First-principles data

formula; symmetry; functional; result
Li3MnFe4O8; P1, #1; r²SCAN; formation energy -1.82 eV atom⁻¹
CsMn2SnAs3; Pmm2, #25; r2SCAN+rVV10; magnetic moment per atom 0.02 Bohr magnetons per atom
NiCoCl4; Imma, #74; r2SCAN+U; "largest atomic magnetic moment 2.68 μ_B; saturation magnetization 0.46 T; energy change from FM to the most stable non-FM ordering 2 meV per magnetic atom"
TcBe3; P63/mmc; GGA-PBE; formation energy -0.19 eV atom⁻¹